crystal & symmetry & system & functional & remark & result \\
\hline
heavily doped GaP (F-43m) with 3.12% substitution of P by O ([O] = 7.7×10²⁰ cm⁻³) & - & periodic neutral impurities, r2SCAN lattice of the undoped host, spin-orbit coupling neglected & TASK on r2SCAN geometries & not checked against measurements & L-valley energy relative to the conduction band minimum in the undoped host 0.232 eV; energy separation of the Γ valley from the lowest conduction band minimum in the undoped crystal 0.797 eV \\
H-terminated Ge(111) (one H per surface Ge atom) & - & etch step F2(g) → F (on a further Ge) + F (on the site's neighbour Ge and the site's own Ge), with the surface's Ge-Ge (the named bond) parted (the first reaction of F2 near the Ge-Ge back bond of (*Ge)2GeF2; once the site has reacted with 1 HF), 1.25 nm² slab model & HSE06-D3(BJ)//r2SCAN+rVV10 & its k-points omit Γ, so the gap may be too wide & calculated thin-slab energy gap before the reaction step, taking surface states into account 1.89 eV; pre-reaction highest occupied energy level of the slab with respect to vacuum -5.38 eV; energy of the lowest unoccupied state of the initial slab, referenced to vacuum -3.49 eV; calculated E$_{gap}$ (thin slab, incl. surface states, products adsorbed) 1.75 eV \\
amorphous 2:1:1 indium-gallium-zinc oxide & - & H atom (neighbours In at 1.80 Å (which has 4 O), In at 1.93 Å (5 O); nearest O at 2.66 and 2.67 Å) at an O vacancy holding two H (charge 0; as two H on metals; the missing O was bonded to 3 In; nearest metals In at 1.9 Å, In at 2.1 Å, In at 2.3 Å, In at 3.1 Å and Ga at 3.4 Å) & HSE06 on r2SCAN geometries & such values missed their lab check, which had only other elements; a learned potential made the glass & NQCC C_Q for ²H 0.069 MHz; η$_{Q}$ 0.21 \\
AlN (wurtzite), Sr content 25% and Sn content 25% of cation sites & - & fully relaxed Al$_{24}$Sr$_{12}$Sn$_{12}$N$_{48}$ supercell, one special quasi-random structure & HSE06 on r2SCAN+rVV10 geometries & this method missed its lab check & calculated energy band gap (counting any defect levels) 1.02 eV \\
bare Mo(110) & - & C atom (in C14H20HfO; bonded to 3 H and Hf, and to 2 Mo of the surface) of reacted Hf(MeCp)2Me(OMe) (rearranged), coverage 0.65 per nm² & PBEsol ΔSCF on r2SCAN+rVV10 geometries & not checked against measurements; other products may be lower & core-level C 1s binding-energy shift (relative to C bonded to 3 H and Hf in gaseous Hf(MeCp)2Me(OMe), after adding the adsorbate-free surface's work function) 0.45 eV \\
Ta/o-Hf$_{0.5}$Zr$_{0.5}$O$_{2}$/Ta stack in short circuit ((001)-oriented Pca2_1 film, (110)-oriented metal) & - & 8 cation layers thick, ordered alloy, bcc Ta strained to match the film, abrupt interfaces, single domain, polarization referenced to cubic fluorite & LDA on r2SCAN+rVV10 geometries & not checked against measurements & electric field in the film perpendicular to the interfaces (positive in the polarisation direction) 3.1 MV/cm \\
GaInO$_{4}$Zn & No. 10 & rhenium-on-gallium substitution (ReGa), Ga and Zn ordered in rows, charge +2, spin 1, about Cs symmetry, nucleus: Re with 5 O at 1.81 to 2.10 Å, part of the defect and with the most spin & HSE06 & - & local spin population from Voronoi analysis 1.434 electrons; site-projected net spin of s character (PAW sphere) 0.014 electrons; p-projected spin magnetization within the atom's PAW sphere 0.006 electrons; d-projected spin magnetization within the atom's PAW sphere 1.476 electrons \\
zinc blende CSi & - & gallium-on-silicon substitution (GaSi), 3C polytype, charge 0, spin 1/2, about C3v symmetry, nucleus: Si with 4 C at 1.87 to 1.89 Å, 4.9 Å from the atom with the most spin, mean of 3 alike & PBEsol on HSE06 geometries & - & local spin population from Voronoi analysis 0.007 electrons \\
a-Ga-Zn-O (cation ratio Ga:Zn = 1:2) & - & O atom (bonded to 1 Ga and 2 Zn; 2.81 Å from the defect) at interstitial H (charge -1; as a hydroxyl; nearest metals Zn at 2.4 Å, Zn at 2.4 Å, Zn at 2.7 Å, Zn at 2.9 Å and Ga at 3.3 Å) & LAK on r2SCAN geometries & such values missed their lab check; a learned potential made the glass; metals trap two of the electrons, and in HSE06 such forms are almost never as stable as charge +1; includes a lasting rearrangement of the glass & ¹⁷O quadrupole coupling constant (C_Q) 3.51 MHz \\
MgSe$_{4}$Zn$_{3}$ & No. 215 & interstitial fluorine (F$_{i}$), ordered phase of the alloy & r2SCAN with HSE06 band edges & a lower state may be missing; a further charge may be stable & most positive stable charge state 1 e; lower end of the stable charge-state range -1 e \\
hydroxylated h-La$_{2}$O$_{3}$(0001) with 10.0 OH nm⁻² & - & surface O atom (bonded to H and 2 La, and to Al of the adsorbate; donating an H bond to O; 0.1 Å above the adsorbate-free surface's top heavy atom) beside the adsorbed product of the step O-AlMe(OiPr)* + H2O → O-Al(OH)(OiPr)* + CH4 (earlier: AlMe2(OiPr) monomer binds at O-H and loses Me as CH4), θ = 0.83 nm⁻² & r2SCAN ΔSCF on r2SCAN+rVV10 geometries & its lab check passed, but had no case like this; one of several forms of this termination; the surface is metastable, as it has a lower form; the product may have lower forms; a little less sure, as it converged slowly & O 1s BE (vs. E$_{vac}$ of the adsorbate-free surface, one-point calibration to experiment) 535.30 eV \\
amorphous SiO$_{2}$ terminated with free OH groups at 1.4 per nm² & - & etch step (*O)SiF3 + HF(g) + HF(g) → *OH + HF(g) + SiF4(g) (HF breaking the last Si-O back bond, with a second HF as the proton's relay; once the site has reacted with 2 HF), reacting Si initially has nearest neighbors F at 1.56, 1.57 and 1.58 Å and O at 1.59 Å and loses its bond to the one at 1.59 Å, 1.45 nm² cell & HSE06-D3(BJ)//r2SCAN+rVV10 & r2SCAN+rVV10 missed its lab check on barriers; a lower path may exist; one patch of a glass that a learned potential made; one site of one small amorphous model; the barrier may be largely the molecule's release from another site; the surface is metastable, as it has a lower form & activation energy E$_{a}$ with respect to the adsorbed reactant state 1.46 eV; E(TS) − E(separated reactants) 0.31 eV; reverse activation barrier with respect to the adsorbed final state 1.19 eV \\